Ag2HgGa2Te5 (Cm) by HSE06+D3 => formation energy -0.26 eV per atom
YCr<sub>2</sub>H<sub>6</sub> (Pmma) by DFT (PBEsol) => mean atomic volume 7.7 Å³/atom
NaBiO<sub>2</sub> (C2/c) by DFT (r2SCAN) => high-frequency dielectric constant ε<sub>∞</sub> 4.76, lowest optical phonon frequency 75 cm^-1, highest optical phonon frequency for q → 0 including the nonanalytic term 590 cm^-1, Na vibrational wavenumber (in phase with its own images) 177 cm^-1
RbNbMoO6 (Cm) by DFT (r2SCAN) => volumetric mass density 4.46 g cm⁻³, E<sub>coh</sub> 5.77 eV per atom
SrCaPb<sub>2</sub>Te<sub>4</sub> (P4/mmm) by r2SCAN, at 300 K with vibrations => vibrationally corrected r²SCAN volume at 300 K 35.83 Å³/atom
CsBr<sub>4</sub>Cl (Cmcm) by DFT (r2SCAN) => ion-clamped dielectric constant (r²SCAN) 3.90
K2SnAs2 (Ibam) by r2SCAN+rVV10 => magnetic moment 0.00 Bohr magnetons per atom
C14 ZrAl2 (P63/mmc) by DFT (r2SCAN) => computed energy gap 0.00 eV; vs experimental value: band gap = 0 eV (a metal, no gap)